rutile SnO2 (space group P42/mnm), interstitial Hf, in the lowest form on its migration path by PBEsol (remark: not checked against measurements) => lowest eigenvalue of the elastic dipole tensor in charge state +4, with the Fermi level at the VBM (positive for lattice expansion) 13.2 eV, intermediate principal value of the force dipole tensor (elastic dipole, positive for dilation of the crystal) in the +4 charge state, E$_F$ at the valence band top 16.7 eV, largest eigenvalue of the defect force-dipole tensor at charge +4, with the Fermi level at the valence band edge (positive when the defect expands the lattice) 26.2 eV
aluminum nitride, complex of B on the Al site and Y on the Al site, lowest-energy configuration for each charge state by DD-r2SCAN (remark: not checked against measurements) => lowest eigenvalue of the elastic dipole tensor in charge state 0 (positive for lattice expansion) -0.5 eV, intermediate eigenvalue of the elastic dipole tensor in charge state 0 (positive for lattice expansion) 5.3 eV, elastic dipole tensor, max. principal value (q = 0, > 0 for expansion) 21.4 eV